First-principles data

Crystal, Symmetry, Case, Method, Remark, Surface energy [J/m2]
ScRuIn, I4mm, "(110) surface, 4.7 Å film", DFT (PBEsol), -, 1.49
SrCu2Sn, R-3m, "(11-20) surface, 4.4 Å film", PET-MAD-S 1.6 (machine-learned potential), -, 0.88
tetragonal Ti₄TaAl₅, P4/mmm, "(101) surface, 8.3 Å thick", hybrid DFT (HSE06), doubtful: it includes the strain energy of another functional's geometry, 2.25
tetragonal HfTa₂N, P4/nmm, "(100) surface, 8.1 Å thick", PET-OMAD-S (machine-learned potential), -, 2.58
rhombohedral Co₃Ga₂Al₂, R-3m, "(0001) surface, 6.4 Å thick", DFT (r2SCAN), -, 1.55
orthorhombic Cs₂PdTe₂, Immm, "(100) surface, 6.1 Å thick", PET-OMAD-S (machine-learned potential), -, 0.45
monoclinic Y₂RhSn, P2₁/m, "(100) surface, 5.8 Å thick", DFT (r2SCAN), -, 1.08
monoclinic Ba₂CoB₂O₆, C2/m, "(100) surface, 8.3 Å thick", DFT (r2SCAN), not the ground state, 0.73
Ta2Co2Al, P4/mbm, "(100) surface, 13.6 Å film", DFT (LDA), doubtful: it includes the strain energy of another functional's geometry, 3.03
Au6AgIn2, P42/mnm, "(100) surface, 17.8 Å film", GAM, doubtful: it includes the strain energy of another functional's geometry, 0.76
orthorhombic CoPt₃, Pmmm, "(110) surface, 6.6 Å thick", MEAM (force field), -, 1.81
rhombohedral CaZn, R-3m, "(11-20) surface, 6.5 Å thick", PET-OMat-S (machine-learned potential), -, 0.56
hexagonal Sr₂CoCuP₂, P-6m2, "(11-20) surface, 3.9 Å thick", MACE-MPA-0 (machine-learned potential), -, 0.91
monoclinic Cs₂Pb₂STe₂, C2/m, "(010) surface, 10.5 Å thick", r2SCAN+SOC, doubtful: it includes the strain energy of another functional's geometry, 0.16
tetragonal Ti₂PtSi₂, P4/mbm, "(100) surface, 15.4 Å thick", hybrid DFT (HSE06), doubtful: it includes the strain energy of another functional's geometry, 2.18
orthorhombic TaW₃Mo₄, Immm, "(010) surface, 11.2 Å thick", EAM (force field), -, 2.33
hexagonal Ti₄ZnGeC₂, P-6m2, "(11-20) surface, 6.1 Å thick", DFT (PBEsol), -, 2.45
CuO2Br, R-3m, "(11-20) surface, 4.7 Å film", MACE-MPA-0 (machine-learned potential), -, 0.28
SrTe2, I4/mcm, "(100) surface, 10.4 Å film", PET-MAD-S 1.6 (machine-learned potential), -, 0.46
hexagonal Hf₃Rh₂PdAl₃, P-62m, "(10-10) surface, 6.2 Å thick", hybrid DFT (HSE06), doubtful: it includes the strain energy of another functional's geometry, 2.25
NiSn2, Pnma, "(010) surface, 8.0 Å film", DFT (PBEsol), -, 0.99
tetragonal Ta₂Ir₂AlSb, I-42d, "(110) surface, 10.7 Å thick", DFT (PBEsol), -, 2.39
Pt3Cu4Al, R3m, "(11-20) surface, 5.4 Å film", DFT (PBEsol), -, 1.85
HfRh6Al5, Cmmm, "(010) surface, 18.9 Å film", SevenNet-0 (machine-learned potential), -, 1.56
cubic SrPtGe, P2₁3, "(001) surface, 13.2 Å thick", DFT (r2SCAN), -, 1.10
Pt2Au, I4/mmm, "(110) surface, 5.9 Å film", optB88-vdW, doubtful: it includes the strain energy of another functional's geometry, 1.78
orthorhombic TaPd₃, Pmmn, "(001) surface, 14.5 Å thick", DFT (r2SCAN), -, 1.83
orthorhombic Ag₂SnSTe₂, Cmc2₁, "(100) surface, 13.2 Å thick", DFT (PBEsol), -, 0.14
monoclinic K₂PbSn₂Se₄, C2/m, "(010) surface, 6.2 Å thick", DFT (r2SCAN), -, 0.35
orthorhombic CaNi₂P₄, Fddd, "(010) surface, 9.2 Å thick", DFT (PBEsol), -, 1.13
tetragonal VCr₈, I4/mmm, "(110) surface, 12.0 Å thick", DFT (r2SCAN), -, 3.58
monoclinic Au₃Ag₄, C2/m, "(001) surface, 12.5 Å thick", DFT (r2SCAN), -, 0.90